Calculated properties

| Formula | Space group | Method | Remark | ω$_{max}$(Γ) [cm^-1] |
|---|---|---|---|---|
| Sc3BiN2 | P63/mmc | PET-OMat-S (machine-learned potential) | without LO-TO splitting | 471 |